Compound, Symmetry, Theory, Minimum first-shell coordination distance d_min of Cu [Å], Maximum distance from Cu to its first-shell neighbors [Å]
Co2Cu5Ni5, #12, r2SCAN, 2.460, 2.575
Ca2Au2Cu3, C2/m, r2SCAN, 2.495, 3.198